r2SCAN predicts that one impact of a neutral 15 eV He atom on W(100) without adsorbates (incident along the normal, on a line that passes 1.18 Å from W at the top and 1.37 Å from W 1.5 Å below the top, slab at 0 K, at the moment of the greatest force on the projectile) (remark: not checked against measurements; one trajectory, not a mean) has an E_pot relative to the resting slab plus the isolated projectile of 11.16 eV.
r2SCAN+rVV10 on r2SCAN geometries predicts that one impact of a neutral 6.8 eV Xe atom on Pt(111) without adsorbates (incident at 30° from the normal, on a line that passes 1.27 Å from Pt at the top and 1.59 Å from Pt at the top, slab at 0 K, at the moment of the greatest force on the projectile) (remark: not checked against measurements; one trajectory, not a mean) has an E_pot relative to the resting slab plus the isolated projectile of 3.15 eV.
r2SCAN predicts that one impact of a neutral 25 eV Ar atom on Si(100)-(2×1):Cl with one Cl per dimer Si atom (incident along the normal, on a line that passes 0.51 Å from Cl 1.9 Å above the top and 0.27 Å from Si at the top, slab at 0 K, at the moment of the greatest force on the projectile) (remark: not checked against measurements; one trajectory, not a mean) has an E_pot relative to the resting slab plus the isolated projectile of 12.23 eV.
r2SCAN+rVV10 on r2SCAN geometries gives one impact of a neutral 25 eV Ar atom on free sheet of graphene (incident along the normal, on a line that passes 1.10 Å from C at the top and 1.11 Å from C at the top, slab at 0 K, at the moment of the greatest force on the projectile) (remark: not checked against measurements; one trajectory, not a mean) an E_pot relative to the resting slab plus the isolated projectile of 13.71 eV.
r2SCAN+rVV10 on r2SCAN geometries gives one impact of a neutral 5 eV F atom on bare monoclinic HfO2(-111) (incident along the normal, on a line that passes 0.80 Å from O 1.2 Å below the top and 1.59 Å from Hf 1.2 Å below the top, slab at 0 K, at the moment of the greatest force on the projectile) (remark: not checked against measurements; one trajectory, not a mean) an E_pot relative to the resting slab plus the isolated projectile of 1.85 eV.